{"formula": "the reaction CH3CH2I* → CH3CHI* + H* on Rh(111) precovered with 1.9 (Cp) per nm²", "case": "1.57 nm² cell", "xc": "harmonic transition-state theory on rev-vdW-DF2", "remark": "this method missed its lab check on clean surfaces' barriers; only an estimate, as no saddle converged; may be too fast, as any rise to the separated fragments isn't counted; a reactant or product has no intact minimum; further bonds break past the saddle", "log10 of the rate constant of the forward reaction in s⁻¹ at 200 °C": 10.0, "log10 of the rate constant of the forward reaction in s⁻¹ at 300 °C": 10.4, "log10 of the rate constant of the forward reaction in s⁻¹ at 400 °C": 10.8}
{"formula": "amorphous GaZnO_x (Ga/Zn = 1/1)", "case": "O atom (bonded to 2 Ga and 1 Zn; 3.02 Å from the defect) at an O vacancy holding one H (charge +1; as H on metal; the missing O was bonded to 2 Ga and 1 Zn; nearest metals Ga at 1.8 Å, Zn at 2.1 Å, Ga at 2.8 Å, Zn at 2.9 Å and Ga at 3.2 Å)", "xc": "DFT-r2SCAN", "remark": "not checked against measurements; a learned potential made the glass; without the cell's charged background, about 0.2 eV higher per unit of positive charge; with the core hole its sign may differ", "O 1s binding energy shift in the initial-state approximation, relative to the O mean in the pristine film [eV]": 0.59, "initial-state contribution to the O 1s binding energy shift, referenced to the same atom with no defect present [eV]": 0.05}
{"formula": "excess Ir atom in non-crystalline Si2N2O", "case": "charge state q = 0, lowest-energy site per supercell, averaged over supercells", "xc": "r2SCAN+rVV10 on r2SCAN geometries", "remark": "not checked against measurements; a learned potential made the glass; the guest binds to a flaw of the glass in some cells", "incorporation energy with respect to bulk Ir [eV]": 2.34, "insertion energy relative to an isolated Ir atom [eV]": -5.24}
{"formula": "amorphous In-Ga-Zn oxide (In:Ga:Zn = 1:3:6)", "case": "Zn atom (bonded to 4 O; 3.68 Å from the defect) (the higher in coupling of 2 such) at an O vacancy with one H 4.2 Å away (charge -1; as H on metal; the missing O was bonded to 1 Ga and 3 Zn; the metals nearest to the vacant site are Zn at 1.4 Å, Zn at 1.4 Å, Zn at 1.6 Å, Zn at 3.4 Å and Zn at 3.4 Å)", "xc": "DFT-r2SCAN", "remark": "such values missed their lab check; a learned potential made the glass; metals trap two of the electrons, and in HSE06 such forms are almost never as stable as charge +1", "⁶⁷Zn quadrupolar coupling constant C_Q [MHz]": 33.1, "quadrupolar asymmetry": 0.40}
{"formula": "amorphous In2O3", "case": "O atom (bonded to 3 In at 2.01 to 2.11 Å), defect-free, quenched sample 7", "xc": "LAK on r2SCAN geometries", "remark": "such values missed their lab check; a learned potential made the glass", "electric quadrupole coupling constant C_Q of the O-17 nucleus [MHz]": 4.60}
{"formula": "Ru(0001), with a quarter layer of O in hcp hollows (2×2)", "case": "band of the antisymmetric deformation of CH3 bonded to three Ru (the lower in wavenumber of 2 such; one mode per cell) at the reacting site after the step AlMe3 → AlMe2* + Me*, A_cell = 1.0 nm²", "xc": "rev-vdW-DF2", "remark": "such values missed their lab check in r2SCAN+rVV10; the product may have lower forms", "ω_harm [cm-1]": 1230}
{"formula": "hydroxylated monoclinic HfO2(-111), with 2.3 terminal OH and 2.3 bridging OH per nm²", "case": "loss peak (mostly the O-H stretch of hydrogen-bonded OH bonded to two Hf) in the infrared difference spectrum (after less before, reacting groups only, field normal to the surface, 20 cm-1 line width) of the step O-H* + TiCl4 → O-TiCl3* + HCl, 1.3 nm² cell", "xc": "r2SCAN+rVV10", "remark": "not checked against measurements; the product may have lower forms", "loss of infrared intensity per cell, expressed as that of a single line of equal height [km/mol]": 110}
{"formula": "hydroxylated wurtzite ZnO(0001) with 5.6×10¹⁴ cm⁻² bridging OH groups", "case": "reaction O-H* + AlMe2(OiPr) → O-AlMe(OiPr)* + CH4 (first ligand exchange), lateral cell area of 1.08 nm²", "xc": "RPBE//r2SCAN+rVV10", "remark": "not checked against measurements; the polar slab has an unscreened field", "adsorption energy before reaction, E(adsorbed) − E(separated) [eV]": -1.20, "energy change on going from the separated reactants to the separated products [eV]": -2.14, "reaction energy ΔE, separated reactants → separated products, at the most favorable site found [eV]": -2.53, "E(adsorbed products) − E(separated reactants), before desorption [eV]": -1.98, "E_des (product) [eV]": -0.15}
{"formula": "the gas-phase dissociative ionization e⁻ + Ta(NMe2)5 → Ta(NMe2)4 + NMe2⁺ (rearranged) + 2 e⁻", "xc": "B2GP-PLYP-D3(BJ)//ωB97X-D3(BJ)", "remark": "not checked against measurements", "thermodynamic threshold energy at 0 K [eV]": 8.78}
{"formula": "amorphous In-Ga-Zn oxide (In:Ga:Zn = 1:3:2)", "case": "O atom (bonded to 1 In and 2 Ga; 3.05 Å from the defect) at interstitial H (charge -1; as a hydroxyl; nearest metals Zn at 2.4 Å, Ga at 2.4 Å, In at 2.7 Å, Zn at 2.8 Å and Zn at 2.8 Å)", "xc": "HSE06 on r2SCAN geometries", "remark": "such values missed their lab check; a learned potential made the glass; metals trap two of the electrons, and in HSE06 such forms are almost never as stable as charge +1", "electric quadrupole coupling constant C_Q of the O-17 nucleus [MHz]": 4.79}
{"formula": "Co(Me-amd)2 adsorbed on Co/Si-terminated CoSi(100) precovered with 20.5 Co per nm²", "case": "1.56 nm² cell, Me-amd: N,N'-dimethylacetamidinate", "xc": "rev-vdW-DF2", "d_min(Co_ads-Co_surf) [angstrom]": 2.32, "minimum adsorbate–surface N–Co distance [angstrom]": 1.94, "largest C-N bond length inside the adsorbate [angstrom]": 1.48, "longest C–C bond in the adsorbed species [angstrom]": 1.51, "largest Co-N bond length inside the adsorbate [angstrom]": 2.04}
{"formula": "IrCl(CO) adsorbed on Si-terminated IrSi(011) (axes b < a < c) precovered with 2.5 Cl per nm²", "case": "lateral cell area: 1.57 nm²", "xc": "r2SCAN+rVV10//rev-vdW-DF2", "remark": "the same calculation in rev-vdW-DF2 missed its lab check on clean surfaces; an adsorbed state may be short-lived", "formation energy E_f with respect to solid iridium and gaseous CH4, H2O, HCl and H2 [eV]": 0.60, "change in E_ads with respect to the pristine surface (positive = less strongly bound) [eV]": 0.10}
{"formula": "the reaction NiCpN* → NiN* + (Cp)* on Al-terminated Ni2Al3(10-11)", "xc": "RPBE//rev-vdW-DF2", "remark": "this method puts whole depositions too far uphill", "ΔE of reaction with adsorbates at infinite separation [eV]": 0.68}
{"formula": "a-Ru35Ti65", "case": "quenched from the liquid, stationary atoms", "xc": "r2SCAN + Kubo-Greenwood on PBEsol geometries", "remark": "this method missed its lab check on glasses; one sample is partly crystalline; a learned potential made the glass", "resistivity at 0 K [μΩ-cm]": 157}
{"formula": "gaseous LaEt2(NH2)", "case": "name: amidodiethyllanthanum", "xc": "binary-encounter-Bethe (BEB) theory on Hartree-Fock orbitals with an ωB97M-V threshold", "remark": "not checked against measurements", "total electron-impact ionization cross section Q_ion(50 eV) [Å²]": 19.4, "total electron-impact ionization cross section Q_ion(70 eV) [Å²]": 20.3, "total electron-impact ionization cross section Q_ion(100 eV) [Å²]": 19.5, "total electron-impact ionization cross section Q_ion(200 eV) [Å²]": 15.2, "total electron-impact ionization cross section Q_ion(500 eV) [Å²]": 8.78, "total electron-impact ionization cross section Q_ion(1000 eV) [Å²]": 5.28}
{"formula": "excess Zr atom in non-crystalline Si3N4", "case": "averaged over the lowest-energy site in each cell", "xc": "DD-PBE0 on r2SCAN geometries", "remark": "not checked against measurements; a learned potential made the glass; the guest binds to a flaw of the glass in some cells", "transition level ε(4+/2+) measured from the VBM [eV]": 1.45, "transition level ε(2+/0) measured from the VBM [eV]": 2.23}
{"formula": "periclase (MgO)", "case": "Na-Li pair (Na_Mg–Li_Mg), charge -1, spin 1/2, about Cs symmetry, nucleus: Li with 5 O at 1.98 to 2.20 Å, part of the defect, 2.42 Å from the atom with the most spin", "xc": "DFT-HSE06", "remark": "HSE06, which gave the structure, may spread the hole too far", "A(⁷Li) principal value (smallest in magnitude) [MHz]": -0.16, "A(⁷Li) principal value (middle in magnitude) [MHz]": -5.25, "largest-magnitude principal value of the ⁷Li hyperfine tensor [MHz]": -5.34}
{"formula": "the reaction Ni(Me-amd)2* → Ni(CH3NC(CH3)NCH2)(Me-amd)* + H* on Ni/Si-terminated NiSi(111) precovered with 7.8 Ni per nm²", "case": "1.54 nm² cell, Me-amd: N,N'-dimethylacetamidinate", "xc": "optB88-vdW//rev-vdW-DF2", "remark": "the same calculation in rev-vdW-DF2 missed its lab check on clean surfaces' barriers; the surface itself rearranges", "Ea from the adsorbed reactant [eV]": 0.94, "ETS − E(gas-phase reactant) [eV]": -4.01, "ΔΔE_TS (covered − clean, each vs. gas phase) [eV]": -0.46}
{"formula": "C2H5(ads) on CO-precovered Ir(111) with a CO areal density of 7.8 × 10^14 cm⁻²", "case": "lateral cell area: 1.03 nm²", "xc": "rev-vdW-DF2", "remark": "the layer rearranges into a higher form than its reference, and a lower one may exist", "minimum adsorbate–surface C–Ir distance [angstrom]": 2.15, "largest C-H bond length inside the adsorbate [angstrom]": 1.12, "C–C bond distance in the adsorbate [angstrom]": 1.51}
{"formula": "amorphous GaZnO_x (Ga/Zn = 1/5)", "case": "H atom (neighbours Zn at 1.65 Å (which has 2 O), Zn at 1.79 Å (3 O); nearest O at 2.67 and 2.68 Å) at an O vacancy holding one H (charge 0; as H on metal; the missing O was bonded to 1 Ga and 3 Zn; nearest metals Zn at 1.6 Å, Ga at 1.9 Å, Zn at 2.3 Å, Zn at 2.3 Å and Ga at 3.2 Å)", "xc": "HSE06 on r2SCAN geometries", "remark": "not checked against measurements; a learned potential made the glass; it may ionize in a larger cell; this form is never the stable one in HSE06", "¹H Fermi contact hyperfine coupling [MHz]": 203, "A_min(¹H) (hyperfine principal value of smallest magnitude) [MHz]": 198, "intermediate-magnitude principal value of the ¹H hyperfine tensor [MHz]": 200, "principal value of A(¹H) with the largest magnitude [MHz]": 211}
{"formula": "interstitial O near the interface of amorphous HfO2 on amorphous InGaZn4O7", "case": "0.5 Å into the amorphous InGaZn4O7 from interface 1, bonded to 2 O at charge +2, bonded to 2 Hf + 1 Zn at charge -2", "xc": "DFT-HSE06", "remark": "one site in one model; the defect moves or rebonds away from this site", "net spin moment, q = -2 [μB]": 0.00, "shortest interatomic distance from the O atom to a bonded neighbour, Hf, charge state -2 [angstrom]": 1.979, "Q(O) from IAO analysis, charge state -2 [e]": -0.87}
{"formula": "TiSi2", "sg": "Fddd", "case": "dissolved Be, rich limits set by the pure elements or spontaneous vacancies, ignoring other compounds", "xc": "DFT-r2SCAN", "remark": "this method missed its lab check", "equilibrium activation energy for diffusion by the Si vacancy mechanism, relative to its most stable site (Ti-rich limit) [eV]": 2.35, "activation energy for Si-vacancy-mediated diffusion at equilibrium under Si-rich conditions, referenced to the most stable site [eV]": 3.34}
{"formula": "ordered In0.25Al0.75P", "sg": "No. 215", "case": "Bi at the In position, chemically ordered alloy", "xc": "DFT-r2SCAN", "Q_Bader(Bi), q = +2 [e]": 0.80, "Q_Bader(Bi), q = +1 [e]": 0.81, "Q_Bader(Bi), q = 0 [e]": 0.82}
{"formula": "the reaction CH3NCH* → CH3NC* + H* on Si-terminated Mo5Si3(110)", "xc": "optB88-vdW//rev-vdW-DF2", "remark": "the same calculation in rev-vdW-DF2 missed its lab check; the barrier may be too low, as DFT didn't follow the whole path; a much lower path may exist", "Ea from the adsorbed reactant [eV]": 1.20}
{"formula": "reaction HfCp2Cl2* + SiCl3* → HfCp2Cl* + SiCl4* on Si-terminated HfSi(210) (axes b < c < a)", "xc": "RPBE//rev-vdW-DF2", "remark": "only an estimate, as no saddle converged; further bonds break past the saddle; the top lies below the separated reactants or products", "activation barrier from reactants adsorbed at infinite separation [eV]": 1.63}
{"formula": "Hf", "sg": "No. 194", "case": "Ag_Hf at the (0001) I2 stacking fault", "xc": "DFT-r2SCAN", "remark": "this method missed its lab check", "change in fault energy per 1% of sites, estimated for a dilute random solid solution [mJ/m²]": -18.0}
{"formula": "MnCl2(10-14)", "case": "reaction Mn* + 2 Cl* + NMe3(g) → Mn vacancy + MnCl2(NMe3)(g) at a top Mn atom (originally bonded to 5 Cl), 1.58 nm² cell", "xc": "ωB97M-V//r2SCAN+rVV10", "remark": "not checked against measurements", "energy change of the overall reaction per etched atom [eV]": 1.84}
{"formula": "hydroxylated α-cristobalite SiO2(101) (single silanols, 4.9 OH/nm²)", "case": "C atom (in C4H12NO3Si; bonded to 3 H and Si) of the adsorbed product of the step O-SiMe2(NMe2)* + O3 → O-SiMe(NMe2)(OOOMe)* (earlier: SiMe2(NMe2)2 binds at O-H and loses NMe2 as HNMe2), coverage = 0.61/nm2", "xc": "PBEsol ΔSCF on r2SCAN+rVV10 geometries", "remark": "its lab check passed, but had no case like this; the product may have lower forms", "BE(C 1s) relative to E_vac of the surface prior to adsorption (single-line experimental calibration) [eV]": 289.84}
{"formula": "4H-SiC", "sg": "No. 186", "case": "Mg-Mg pair (Mg_Si–Mg_Si), 4H polytype, charge -1, spin 3/2, on the hexagonal site of Si and the quasi-cubic site of Si, about C1 symmetry, nucleus: Si with 4 C at 1.81 to 1.89 Å, 3.89 Å from the atom with the most spin", "xc": "PBEsol on HSE06 geometries", "N↑ − N↓ in the atom's Voronoi cell [electrons]": 0.011}
{"formula": "In-Ga-Zn oxide (amorphous, 2:1:3 metal atomic ratio)", "case": "H atom (neighbours In at 1.76 Å (which has 4 O), Zn at 1.99 Å (4 O); nearest O at 2.48 and 2.52 Å; H at 2.17 Å) at an O vacancy holding two H (charge 0; as two H on metals; the missing O was bonded to 3 In and 1 Zn; nearest metals In at 2.0 Å, Zn at 2.3 Å, In at 2.5 Å, In at 2.5 Å and Zn at 2.6 Å)", "xc": "DFT-r2SCAN", "remark": "such values missed their lab check, which had only other elements; a learned potential made the glass", "C_Q(²H) [MHz]": 0.062, "quadrupolar asymmetry": 0.07}
{"formula": "gas-phase ion-pair formation e⁻ + Mg(OH)(hfac) → Mg(hfac)⁺ + OH⁻ + e⁻", "case": "hfac: hexafluoroacetylacetonato", "xc": "r2SCAN-D4//ωB97X-D3(BJ)", "remark": "not checked against measurements", "thermodynamic threshold energy at 0 K [eV]": 9.84}
{"formula": "GaAs", "sg": "No. 216", "case": "Ni_i at the Ga core of the Lomer edge dislocation, Burgers vector 1/2⟨110⟩, line along ⟨110⟩, glide plane (001), core structure: 5/7 ring, one defect per 16.0 Å of line", "xc": "DFT-r2SCAN", "remark": "this method missed its lab check in Si; may be much too strong, as the cell's other dislocations add to the shear; the clean dislocation would itself be charged; includes the potential of a charged line, which depends on the cell; the crystal between the cell's cores is strongly sheared", "defect–dislocation binding energy (>0 attractive), Fermi level 47% up the band gap, core charge +1, bulk charge 0 [eV]": 0.52}